Calculated properties

DFT (r2SCAN) run on MgZn2-type ZrTc2 (11-22) surface finished: surface energy σ = 2.7 J m⁻²
DFT (PBEsol) run on NiPdTe (100) surface (No. 62), non-spin-polarized finished: surface energy σ = 0.9 J m⁻²